Simulation summary

gallium zinc oxide (amorphous, 5 Ga per 1 Zn), O atom (neighbours Ga at 1.86 Å (which has 3 O), Ga at 1.86 Å (5 O), Ga at 2.00 Å (6 O); 2.69 Å from the defect) at an O vacancy (charge +1; the missing O was bonded to 3 Ga; nearest metals Ga at 1.7 Å, Ga at 1.9 Å, Ga at 2.1 Å, Ga at 2.8 Å and Zn at 3.1 Å)
functional: HSE06 on r²SCAN geometries
remark: a learned potential made the glass; this form is never the stable one in HSE06
spin-up minus spin-down s-electron count in the atomic PAW sphere: 0.006 electrons
l = 1 projected spin population in the atom's PAW augmentation sphere: 0.032 electrons